Relaxed structures from a DFT study of C on O's site next to Nb on Zr's site in ZrO2 (P21/c); on the O site with 4 Zr at a mean 2.21 Å

They can include metastable forms, forms that only their symmetry keeps from distorting, and reference structures, such as a clean host or a free molecule. Many lattices were held, and may come from another functional. Learned potentials proposed many of the starting structures, and made any amorphous part.

A supercell with the defect (1 C, 1 Nb, 95 O and 47 Zr atoms, net moment 1 μB), relaxed in HSE06:
144
Lattice="-4.2917 -10.4497 -5.2508 4.2917 -10.4497 5.2508 -11.1685 5.2249 5.2802" pbc="T T T"
Zr -3.383 -10.226 -3.719
O -4.946 -9.107 -2.741
O -4.494 -11.794 -2.495
O -4.492 -6.567 -2.5
O -2.613 -14.769 -1.837
O -7.768 -9.584 -1.824
O -2.603 -9.533 -1.839
O -2.619 -4.329 -1.832
Zr -6.061 -10.672 -1.516
Zr -6.059 -5.45 -1.519
Zr -3.814 -13.283 -1.094
Zr -3.816 -8.058 -1.092
Zr -8.97 -8.046 -1.106
O -2.101 -17.389 -0.791
O -7.253 -12.178 -0.783
O -2.107 -12.155 -0.772
O -7.201 -6.984 -0.814
O -12.416 -6.93 -0.766
O -2.105 -6.935 -0.784
O -0.226 -19.628 -0.122
O -5.379 -14.406 -0.117
O -0.227 -14.404 -0.12
O -10.528 -9.186 -0.109
O -5.378 -9.178 -0.108
O -0.221 -9.175 -0.14
O -5.389 -3.953 -0.108
O -0.235 -3.955 -0.129
O -10.516 -3.937 -0.101
O -4.928 -11.718 0.137
O -4.918 -6.488 0.14
C -9.926 -6.386 0.252
O -3.049 -13.96 0.795
O -8.203 -8.717 0.813
O -3.041 -8.742 0.795
O -13.348 -3.518 0.81
O -8.233 -3.541 0.836
O -3.053 -3.511 0.799
Zr -1.337 -18.062 1.104
Zr -6.495 -12.839 1.11
Zr -1.34 -12.84 1.113
Zr -11.64 -7.583 1.14
Zr -6.507 -7.604 1.104
Zr -1.337 -7.613 1.103
Zr -11.649 -2.384 1.115
Zr -6.475 -2.383 1.127
Zr -1.335 -2.393 1.103
Zr -4.245 -15.453 1.53
Zr 0.907 -15.451 1.525
Zr -9.401 -10.216 1.54
Zr -4.248 -10.223 1.534
Zr 0.91 -10.227 1.528
Zr -4.248 -5.003 1.537
Zr 0.914 -4.995 1.522
Nb -9.385 -4.94 1.54
Zr -4.234 0.223 1.538
O -2.532 -16.565 1.833
O -7.686 -11.34 1.844
O -7.718 -6.062 1.845
O -2.539 -6.126 1.844
O -2.528 -0.901 1.834
O -2.544 -11.356 1.857
O -12.865 -6.139 1.895
O -7.694 -0.916 1.857
O -5.808 -14.329 2.513
O -0.654 -14.331 2.509
O -10.957 -9.1 2.532
O -5.812 -9.103 2.512
O -0.658 -9.111 2.501
O -10.92 -3.912 2.479
O -5.818 -3.878 2.52
O -0.657 -3.884 2.505
O -5.811 1.337 2.506
O -5.367 -17.02 2.743
O -10.509 -11.79 2.773
O -5.359 -11.796 2.764
O -0.209 -11.793 2.765
O -10.491 -6.552 2.81
O -5.386 -6.566 2.758
O -0.206 -6.571 2.752
O -10.519 -1.36 2.774
O -5.357 -1.347 2.762
O -8.633 -14.771 3.432
O -3.471 -14.771 3.423
O -8.632 -9.554 3.438
O -3.484 -9.553 3.428
O 1.673 -9.556 3.423
O -3.486 -4.335 3.43
O -8.627 0.895 3.43
O -8.657 -4.359 3.465
Zr -6.934 -15.903 3.739
Zr -6.925 -10.668 3.74
Zr -1.776 -10.676 3.739
Zr -1.769 -5.449 3.732
Zr -6.916 -0.217 3.748
Zr -12.073 -10.666 3.753
Zr -12.073 -5.456 3.761
Zr -6.93 -5.446 3.753
Zr -12.077 -0.224 3.754
Zr -4.68 -13.287 4.145
Zr -9.833 -13.284 4.175
Zr 0.477 -13.288 4.158
Zr -9.827 -8.058 4.178
Zr -4.684 -8.059 4.162
Zr 0.479 -8.059 4.152
Zr -9.822 -2.83 4.183
Zr -4.676 -2.837 4.17
Zr -9.824 2.385 4.179
O -8.116 -12.167 4.48
O -2.974 -12.176 4.494
O 2.186 -12.168 4.461
O -8.107 -6.954 4.48
O -2.972 -6.941 4.469
O -8.115 -1.719 4.484
O -6.242 -9.182 5.144
O -1.085 -9.182 5.13
O -6.246 -3.958 5.15
O -10.939 -11.719 5.402
O -5.787 -11.72 5.392
O -0.641 -11.723 5.393
O -10.946 -6.495 5.421
O -5.786 -6.497 5.396
O -0.637 -6.495 5.377
O -10.938 -1.268 5.403
O -5.786 -1.272 5.395
O -10.944 3.957 5.405
O -9.063 -8.734 6.074
O -3.91 -8.745 6.05
O 1.242 -8.728 6.051
O -9.066 -3.502 6.078
O -3.912 -3.512 6.058
O -9.07 1.708 6.051
Zr -7.352 -7.619 6.378
Zr -2.202 -7.619 6.356
Zr -7.351 -2.387 6.381
Zr -5.104 -10.231 6.793
Zr -5.111 -5.005 6.797
O -8.551 -11.347 7.11
O -8.548 -6.12 7.111
O -3.406 -6.132 7.102
O -8.547 -0.894 7.113
O -6.667 -9.114 7.775
O -6.673 -3.881 7.78
O -6.222 -6.57 8.026
Zr -7.784 -5.45 9.008
